Computed values

CsTlI₂ (space group #164)
functional: HSE06@PBE
calculated direct band gap: 3.724 eV